Computed values

Q: What does ωB97M-V//ωB97X-D3(BJ) give for the gas-phase dissociative ionization e⁻ + HfBr(NMe2)2 → Hf(NMe2)2 + Br⁺ + 2 e⁻ (remark: not checked against measurements)?
A: The E$_{th}$ (thermochemical, 0 K) is 16.10 eV.

Q: What does r²SCAN-D4//ωB97X-D3(BJ) give for the gas-phase dissociative ionization e⁻ + Fe(OH)(Me-amd) → Fe(Me-amd)⁺ + OH + 2 e⁻ (Me-amd: N,N'-dimethylacetamidinato) (remark: not checked against measurements)?
A: The E$_{th}$ (thermochemical, 0 K) is 10.49 eV.

Q: What does CCSD(T)//ωB97X-D3(BJ) give for the gas-phase dissociative electron attachment e⁻ + SiH2(NHtBu) → SiH2 + NHtBu⁻ (remark: not checked against measurements)?
A: The E$_{th}$ (thermochemical, 0 K) is 2.39 eV.

Q: What does r²SCAN-D4//ωB97X-D3(BJ) give for the electron-induced loss of a singly charged chlorine cation from gas-phase NbCl$_{3}$ leaving neutral NbCl$_{2}$ and 2 free electrons (remark: not checked against measurements)?
A: The E$_{th}$ (thermochemical, 0 K) is 17.42 eV.

Task: estimate the B2GP-PLYP-D3(BJ)//ωB97X-D3(BJ) result for the gas-phase dissociative electron attachment e⁻ + MgH(NHMe) → Mg(NHMe) + H⁻ (remark: not checked against measurements).
Answer: E$_{th}$ (thermochemical, 0 K) 2.36 eV

Task: estimate the ωB97M-V//ωB97X-D3(BJ) result for the gas-phase ion-pair formation e⁻ + RuMeF3 → RuF3⁻ + CH3⁺ + e⁻ (remark: not checked against measurements; a ground state's spin is unsure).
Answer: E$_{th}$ (thermochemical, 0 K) 8.77 eV

Q: What does PBE0-D3(BJ)//ωB97X-D3(BJ) give for the gas-phase dissociative ionization e⁻ + AlMe2(OPh) → AlMe2⁺ + OPh + 2 e⁻ (remark: not checked against measurements)?
A: The E$_{th}$ (thermochemical, 0 K) is 10.34 eV.

Q: What does r²SCAN-D4//ωB97X-D3(BJ) give for the gas-phase dissociative electron attachment e⁻ + BF(OH)2 → BF(OH) + OH⁻ (remark: not checked against measurements)?
A: The E$_{th}$ (thermochemical, 0 K) is 4.47 eV.

Task: estimate the CCSD(T)//ωB97X-D3(BJ) result for the gas-phase ion-pair formation e⁻ + dmamp → (CH3)2NCH2C(O)CH3⁺ + CH3⁻ + e⁻ (parent molecule: 1-dimethylamino-2-methyl-2-propoxyl radical) (remark: not checked against measurements).
Answer: E$_{th}$ (thermochemical, 0 K) 7.78 eV

Task: estimate the CCSD(T)//ωB97X-D3(BJ) result for the gas-phase dissociative electron attachment e⁻ + Sn(O)Me → SnO⁻ + CH3 (remark: not checked against measurements).
Answer: E$_{th}$ (thermochemical, 0 K) -0.22 eV

Q: What does PBE0-D3(BJ)//ωB97X-D3(BJ) give for the gas-phase dissociative ionization e⁻ + MgCl(OtBu) → MgCl⁺ + OtBu + 2 e⁻ (remark: not checked against measurements)?
A: The E$_{th}$ (thermochemical, 0 K) is 11.68 eV.

Task: estimate the ωB97M-V//ωB97X-D3(BJ) result for neutral loss of CO on electron ionization of gaseous Fe(CO)(NO) (products: Fe(NO)⁺ + CO + 2 e⁻) (remark: not checked against measurements; spin-contaminated).
Answer: E$_{th}$ (thermochemical, 0 K) 8.47 eV

Task: estimate the B2GP-PLYP-D3(BJ)//ωB97X-D3(BJ) result for the gas-phase dissociative ionization e⁻ + SiMe3(NHMe) → SiMe3⁺ + NHMe + 2 e⁻ (remark: not checked against measurements).
Answer: E$_{th}$ (thermochemical, 0 K) 10.47 eV

Q: What does CCSD(T)//ωB97X-D3(BJ) give for the gas-phase dissociative electron attachment e⁻ + AlH2(iBu) → AlH(iBu)⁻ + H (remark: not checked against measurements)?
A: The E$_{th}$ (thermochemical, 0 K) is 2.49 eV.

Task: estimate the r²SCAN-D4//ωB97X-D3(BJ) result for the electron-impact fragmentation of Pt(OAc)$_{2}$ gas into the positive ion Pt(OAc)⁺ and the negative ion OAc⁻ (remark: not checked against measurements).
Answer: E$_{th}$ (thermochemical, 0 K) 9.82 eV

Q: What does B2GP-PLYP-D3(BJ)//ωB97X-D3(BJ) give for the gas-phase dissociative ionization e⁻ + MoCpF2 → MoF2 + Cp⁺ + 2 e⁻ (remark: not checked against measurements; a ground state's spin is unsure)?
A: The E$_{th}$ (thermochemical, 0 K) is 11.88 eV.